Compound	Symmetry	System	Method	Remark	Result
SnGeSeTe	-	freestanding sheet, uniaxial strain εyy = -0.8%, y in-plane and ⊥ shortest lattice vector	PET-MAD-S 1.6 (machine-learned potential)	doubtful: it relaxed to a cell whose proportions differ from the given one's by over 8%	strain energy 0.008 meV/atom; 2D uniaxial stress σ (positive in tension) -0.022 N/m
W2Mo2GeSi7	P4mm	(001) plane strained biaxially by -2.4%	PET-OMat-S (machine-learned potential)	-	strain energy 23.09 meV/atom; mean biaxial stress (tension positive) -11.49 GPa
Fe6CoPt	P4/mmm	+0.5% biaxial strain in the (001) plane	EAM (force field)	-	strain energy 0.391 meV/atom; mean biaxial stress (tension positive) 1.087 GPa
Mg3SeTe2	Imm2	+2.25% biaxial strain in (010), no Poisson relaxation	LAK	-	strain energy 9.061 meV/atom; mean biaxial stress (tension positive) 1.955 GPa